According to r²SCAN+rVV10, the reaction [C9H21NO3Si]H* + Ru(EtCp)2 → [C9H21NO3Si]Ru(EtCp)* + EtCpH (Ru(EtCp)2 = bis(ethylcyclopentadienyl)ruthenium) at a full inhibitor layer of (3-aminopropyl)triethoxysilane (bound by APTES → SiC9H22NO3* + ½ H2; 1.3 per nm²) on pristine Ru(0001) (1.57 nm² supercell) (remark: not checked against measurements; from a constrained structure, not a true saddle) has an energy of the transition state with respect to the separated reactants of 1.93 eV and a transition-state energy relative to the adsorbed state of 2.91 eV.

According to rev-vdW-DF2//r²SCAN+rVV10, the reaction [C6H5O]* + HfCl4 → Cl* + [C6H5O]HfCl3 at a full inhibitor layer of phenol (bound by phenol → C6H5O* + ½ H2; 4.7 per nm²) on pristine Cu(111) (1.48 nm² supercell) (remark: not checked against measurements; a lower path may exist; from a constrained structure, not a true saddle; the top may be a constrained point on the way into the layer) has an energy of the transition state with respect to the separated reactants of 0.77 eV.

At the optB88-vdW//r²SCAN+rVV10 level, the reaction Cl* + PH2(tBu) → PH(tBu)* + HCl (PH2(tBu) = (tert-butyl)phosphine) on Si0.5Ge0.5(100)-(2×1), with one Cl on each dimer atom (1.22 nm² cell) (remark: r2SCAN+rVV10 missed its lab check on barriers; one random arrangement of the alloy) shows an energy of the transition state with respect to the separated reactants of 0.31 eV and a greatest barrier out of a local minimum on the reaction path of 0.79 eV.

At the optB88-vdW//r²SCAN+rVV10 level, the reaction Ru(chd)(CO)3 → Ru(chd)(CO)2* + CO* (Ru(chd)(CO)3 = tricarbonyl(1,3-cyclohexadiene)ruthenium) at a full inhibitor layer of trimethoxy(propyl)silane (bound by Si(nPr)(OMe)3 → SiC5H13O2* + CH3O*; 1.7 per nm²), less one molecule per cell, on pristine (100) surface of TiN (1.78 nm² supercell) (remark: not checked against measurements) shows an energy of the transition state with respect to the separated reactants of -0.40 eV, a transition-state energy relative to the adsorbed state of 0.64 eV, a ΔE‡ shift of the TS level by the inhibitor (inhibited − uninhibited, best site on each) of 0.35 eV and an energy of the adsorbed products relative to the separated reactants of -0.79 eV.

At the rev-vdW-DF2//r²SCAN+rVV10 level, the reaction N-H* + Hf(NMe2)4 → N-Hf(NMe2)3* + HNMe2 (Hf(NMe2)4 = tetrakis(dimethylamido)hafnium) at a full inhibitor layer of benzoic acid (bound by PhCOOH + NH2* → C7H5O2* + NH3; 4.3 per nm²) on a-Si$_3$N$_4$ slab terminated by NH$_2$ (4.3 nm⁻²) and NH (4.3 nm⁻²) (1.16 nm² supercell) (remark: not checked against measurements; from a constrained structure, not a true saddle; its edge-sharing tetrahedra may be unusually reactive; one patch of a glass that a learned potential made; the slab has a lower form) shows an energy of the transition state with respect to the separated reactants of 7.68 eV, a transition-state energy relative to the adsorbed state of 8.35 eV and a ΔE‡ shift of the TS level by the inhibitor (inhibited − uninhibited, best site on each) of 8.31 eV.

At the rev-vdW-DF2//r²SCAN+rVV10 level, the reaction HfCl4 → HfCl3* + Cl* at a full inhibitor layer of (dimethylamino)trimethylsilane (bound by SiMe3(NMe2) → SiC5H14N* + H*; 2.7 per nm²), less one molecule per cell, on bare Si-Co-Si-terminated CoSi$_2$(111) surface (1.10 nm² supercell) (remark: not checked against measurements; the top may be a constrained point on the way into the layer) shows an energy of the transition state with respect to the separated reactants of -0.40 eV and a ΔE‡ shift of the TS level by the inhibitor (inhibited − uninhibited, best site on each) of 0.40 eV.

According to r²SCAN+rVV10, the reaction SiH3(NSi2H6) → SiH3(NSi2H6)* (between the inhibitors) at a full inhibitor layer of aniline (bound by aniline → C6H6N* + ½ H2; 2.7 per nm²) on bare W(110) (1.48 nm² cell) (remark: not checked against measurements; the inhibitors move aside, over an unknown barrier; the top may be a constrained point on the way into the layer) has an energy of the transition state with respect to the separated reactants of -0.35 eV and a transition-state energy relative to the adsorbed state of 0.30 eV.

At the rev-vdW-DF2//r²SCAN+rVV10 level, the reaction O-H* + HfCl4 → O-HfCl3* + HCl at a full inhibitor layer of butanethiol (bound by BuSH + OH* → C4H9S* + H2O; 5.8 per nm²), less one molecule per cell, on (0001) facet of hexagonal La$_2$O$_3$ bearing 10.0 hydroxyl (OH) groups per square nanometer (1.20 nm² supercell) (remark: not checked against measurements; from a constrained structure, not a true saddle; the slab has a lower form; the surface has many forms, and lower ones may exist; the true top may be higher) shows an energy of the transition state with respect to the separated reactants of 0.24 eV, a transition-state energy relative to the adsorbed state of 0.74 eV and a ΔE‡ shift of the TS level by the inhibitor (inhibited − uninhibited, best site on each) of 2.33 eV.

At the rev-vdW-DF2//r²SCAN+rVV10 level, the reaction O-[C3H9Si]* + HfCl4 → O-HfCl3* + [C3H9Si]Cl at a full inhibitor layer of (dimethylamino)trimethylsilane (bound by SiMe3(NMe2) + H* → SiC3H9* + C2H7N; 2.3 per nm²) on hydroxylated rutile SnO2(110), with 4.7 terminal OH and 4.7 bridging OH per nm² (1.29 nm² cell) (remark: not checked against measurements; sensitive to the slab's thickness; the top may be a constrained point on the way into the layer) shows an energy of the transition state with respect to the separated reactants of 1.29 eV.

At the r²SCAN+rVV10 level, the reaction [C4H9O3P]H* + MoO2Cl2 → [C4H9O3P]MoOCl2(OH)* at a full inhibitor layer of butylphosphonic acid (bound by BuPO3H2 → PC4H10O3* + H*; 2.8 per nm²) on model of the native oxide film on cobalt, wurtzite CoO(0001) with bridging OH at a surface density of 5.7 nm⁻² (1.40 nm² supercell) (remark: not checked against measurements) shows an energy of the transition state with respect to the separated reactants of -1.01 eV and a transition-state energy relative to the adsorbed state of 0.13 eV.

At the optB88-vdW//r²SCAN+rVV10 level, the reaction O-H* + MoO2Cl2 → O-MoO2Cl* + HCl at a full inhibitor layer of trimethoxy(propyl)silane (bound by Si(nPr)(OMe)3 + H* → SiC5H13O2* + CH4O; 2.0 per nm²) on W native oxide, modeled as a-WO$_3$ with 4.1 OH/nm² (1.46 nm² supercell) (remark: not checked against measurements; from a constrained structure, not a true saddle; one patch of a glass that a learned potential made) shows an energy of the transition state with respect to the separated reactants of 0.45 eV, a transition-state energy relative to the adsorbed state of 1.20 eV and a ΔE‡ shift of the TS level by the inhibitor (inhibited − uninhibited, best site on each) of 0.72 eV.

According to rev-vdW-DF2//r²SCAN+rVV10, the reaction AlMe2(OiPr) → AlMe(OiPr)* + Me* (AlMe2(OiPr) = isopropoxodimethylaluminium) on disordered RuO$_2$ layer on Ru(0001), with 3.8 OH per nm² (a model of ruthenium's native oxide) (1.57 nm² supercell) (remark: r2SCAN+rVV10 missed its lab check on barriers; a higher saddle may lie on the way; a structure isn't fully relaxed; its electronic state is in doubt; one patch of a glass that a learned potential made; the reference surface relaxed to a lower form) has an energy of the transition state with respect to the separated reactants of -2.60 eV.

At the optB88-vdW//r²SCAN+rVV10 level, the reaction [C6H6N]* + Si(OH)(OtBu)3 → OH* + [C6H6N]Si(OtBu)3* (Si(OH)(OtBu)3 = tris(tert-butoxy)(hydroxy)silane) at a full inhibitor layer of aniline (bound by aniline → C6H6N* + ½ H2; 2.6 per nm²) on pristine Mo(110) (1.54 nm² supercell) (remark: not checked against measurements) shows an energy of the transition state with respect to the separated reactants of 1.37 eV, a transition-state energy relative to the adsorbed state of 2.55 eV and an energy of the adsorbed products relative to the separated reactants of -0.33 eV.

At the r²SCAN+rVV10 level, the reaction O-[C3H9Si]* + HfCl4 → O-HfCl3* + [C3H9Si]Cl at a full inhibitor layer of (dimethylamino)trimethylsilane (bound by SiMe3(NMe2) + H* → SiC3H9* + C2H7N; 3.4 per nm²) on Si(100)-(2×1) surface with one OH and one H per dimer and all OH groups aligned on one side of the row (1.18 nm² supercell) (remark: not checked against measurements; from a constrained structure, not a true saddle) shows an energy of the transition state with respect to the separated reactants of 3.04 eV and a transition-state energy relative to the adsorbed state of 3.34 eV.

At the r²SCAN+rVV10 level, the reaction Ru(tmm)(CO)3 → Ru(tmm)(CO)2* + CO (Ru(tmm)(CO)3 = tricarbonyl(trimethylenemethane)ruthenium) at a full inhibitor layer of (dimethylamino)trimethylsilane (bound by SiMe3(NMe2) → SiC3H9* + C2H6N*; 0.8 per nm²) on adsorbate-free amorphous HfO$_2$ (1.19 nm² supercell) (remark: not checked against measurements; one patch of a glass that a learned potential made) shows an energy of the transition state with respect to the separated reactants of 0.61 eV, a transition-state energy relative to the adsorbed state of 1.63 eV, a ΔE‡ shift of the TS level by the inhibitor (inhibited − uninhibited, best site on each) of 0.46 eV, an energy of the adsorbed products relative to the separated reactants of 0.11 eV and an overall energy change of reaction from isolated reactants to isolated products of 0.42 eV.

According to RPBE//r²SCAN+rVV10, the reaction Ru(EtCp)2 → C14H17Ru* + H* (by C-H scission; Ru(EtCp)2 = bis(ethylcyclopentadienyl)ruthenium) on pristine Ir(111) (1.02 nm² supercell) (remark: r2SCAN+rVV10 missed its lab check on barriers; a higher saddle may lie on the way; crowded by its periodic images) has an energy of the transition state with respect to the separated reactants of 1.74 eV.

At the r²SCAN+rVV10 level, the reaction [C2H5O]* + HfCl4 → Cl* + [C2H5O]HfCl3 at a full inhibitor layer of ethanol (bound by EtOH + OH* → C2H5O* + H2O; 5.6 per nm²), less one molecule per cell, on OH-covered Cu$_2$O(100) (5.6 bridging OH per nm²), a model for native Cu oxide (1.43 nm² supercell) (remark: not checked against measurements; from a constrained structure, not a true saddle; the top may be a constrained point on the way into the layer) shows an energy of the transition state with respect to the separated reactants of -0.04 eV.

At the optB88-vdW//r²SCAN+rVV10 level, the reaction O-H* + Y(MeCp)3 → O-Y(MeCp)2* + MeCpH (Y(MeCp)3 = tris(methylcyclopentadienyl)yttrium) at a full inhibitor layer of (dimethylamino)trimethylsilane (bound by SiMe3(NMe2) + H* → SiC3H9* + C2H7N; 2.8 per nm²), less one molecule per cell, on amorphous SiO2 with 4.1 OH per nm² (1.45 nm² cell) (remark: not checked against measurements; one patch of a glass that a learned potential made; the slab has a lower form) shows an energy of the transition state with respect to the separated reactants of -0.41 eV, a transition-state energy relative to the adsorbed state of 0.86 eV, a ΔE‡ shift of the TS level by the inhibitor (inhibited − uninhibited, best site on each) of 0.71 eV, an energy of the adsorbed products relative to the separated reactants of -1.18 eV and an overall energy change of reaction from isolated reactants to isolated products of -0.88 eV.

According to optB88-vdW//r²SCAN+rVV10, the reaction O-[C4H12NSi]* + HfCl4 → O-HfCl3* + [C4H12NSi]Cl at a full inhibitor layer of bis(dimethylamino)dimethylsilane (bound by SiMe2(NMe2)2 + H* → SiC4H12N* + C2H7N; 2.0 per nm²) on a-MoO$_3$ surface (4.1 OH nm⁻²) representing the native oxide of molybdenum (1.46 nm² supercell) (remark: not checked against measurements; an unconfirmed saddle; one patch of a glass that a learned potential made) has an energy of the transition state with respect to the separated reactants of -0.12 eV and a transition-state energy relative to the adsorbed state of 1.08 eV.

At the HSE06-D3(BJ)//r²SCAN+rVV10 level, the reaction O-H* + InCp → O-In* + CpH (InCp = (cyclopentadienyl)indium) at a full inhibitor layer of aniline (bound by aniline + OH* → C6H6N* + H2O; 4.5 per nm²), less one molecule per cell, on amorphous Al$_2$O$_3$ with 7.2 OH/nm² (1.11 nm² supercell) (remark: not checked against measurements; one patch of a glass that a learned potential made; the slab has a lower form) shows an energy of the transition state with respect to the separated reactants of 0.52 eV, a transition-state energy relative to the adsorbed state of 1.01 eV, a ΔE‡ shift of the TS level by the inhibitor (inhibited − uninhibited, best site on each) of 0.66 eV, an energy of the adsorbed products relative to the separated reactants of -0.99 eV and an overall energy change of reaction from isolated reactants to isolated products of -0.57 eV.

At the rev-vdW-DF2//r²SCAN+rVV10 level, the reaction [C6H6N]* + HfCl4 → Cl* + [C6H6N]HfCl3 at a full inhibitor layer of aniline (bound by aniline → C6H6N* + ½ H2; 3.0 per nm²) on bare Rh(111) (0.99 nm² cell) (remark: not checked against measurements; from a constrained structure, not a true saddle; its electronic state is in doubt; r2SCAN+rVV10's magnetism here may be an artefact) shows an energy of the transition state with respect to the separated reactants of -0.58 eV and a transition-state energy relative to the adsorbed state of 0.38 eV.

According to r²SCAN+rVV10, the reaction [C4H9S]* + Ru(EtCp)2 → EtCp* + [C4H9S]Ru(EtCp) (Ru(EtCp)2 = bis(ethylcyclopentadienyl)ruthenium) at a full inhibitor layer of butanethiol (bound by BuSH → C4H9S* + H*; 2.5 per nm²) on bare TiC(100) (1.21 nm² cell) (remark: not checked against measurements; from a constrained structure, not a true saddle) has an energy of the transition state with respect to the separated reactants of 2.40 eV and a transition-state energy relative to the adsorbed state of 3.43 eV.

According to RPBE//r²SCAN+rVV10, the reaction Mo(cht)(CO)3 → MoC10H8O3* (in which its C bonds to the surface's N; Mo(cht)(CO)3 = tricarbonyl(cycloheptatriene)molybdenum) on distorted cubic TaN(100), bare (1.54 nm² supercell) (remark: r2SCAN+rVV10 missed its lab check on barriers; a structure isn't fully relaxed; its electronic state is in doubt; the ideal slab's distortion is peculiar to this cell) has an energy of the transition state with respect to the separated reactants of 0.72 eV.

At the r²SCAN+rVV10 level, the reaction Ru(tmm)(CO)3 → Ru(tmm)(CO)2* + CO* (Ru(tmm)(CO)3 = tricarbonyl(trimethylenemethane)ruthenium) at a full inhibitor layer of 3-hexyne (bound by hexyne → C6H9* + ½ H2; 3.0 per nm²) on pristine Pt(111) (1.67 nm² supercell) (remark: not checked against measurements; a higher saddle may lie on the way; a surface atom is drawn up, over an unknown barrier; an unconfirmed saddle; the inhibitors move aside, over an unknown barrier) shows an energy of the transition state with respect to the separated reactants of 2.11 eV, a transition-state energy relative to the adsorbed state of 2.76 eV and a ΔE‡ shift of the TS level by the inhibitor (inhibited − uninhibited, best site on each) of 5.81 eV.